Calculated properties

| compound | method | net energy change on hopping [eV] |
|---|---|---|
| O–Si(IV)–O pathway for silicon migration at the interface of SiO$_{2}$ with (110)-oriented silicon (model B, around site 22, 138° and 142° Si–O–Si angles) | HSE06 | 0.570 |
| B hopping along Si⁰-Si¹⁺-O at a thick rough Si(001)/SiO2 interface, model C (entry 45: Si-Si 2.35 Å, Si-O-Si 143°) | HSE06 (VASP, on a learned potential's structure, mesh: 2) | -1.00 |